First-principles data

At the r2SCAN level, hexagonal CaCu₅ (P6/mmm) shows a volume per atom of 14.8 A^3/atom. At the r2SCAN level, Sr5Fe2Cr3O14 (P-3m1) shows a maximum spin magnetic moment on a single atom of 3.950 μB. According to SevenNet-0 (machine-learned potential), monoclinic Mg₃CdZn₂Te₆ (Pm) has a volume per atom of 33.1 A^3/atom. According to GW (G0W0@PBE), 4H-silicon carbide (P6₃mc) (+0.8% uniaxial strain along [1-100]) has a theoretical minimum direct band gap of 4.253 eV. Measurements on unstrained SiC (3C, F-43m) find a smallest direct gap of 6.0 eV (298 K).